Task: estimate the DFT (r2SCAN) result for orthorhombic intermetallic La2GaAl2Sn (space group Imm2).
Answer: crystal density 5.59 g cm⁻³, decomposition energy (negative if stable) -17 meV atom⁻¹, cohesion energy 4.24 eV/atom and total DOS at the Fermi energy 0.33 per eV per atom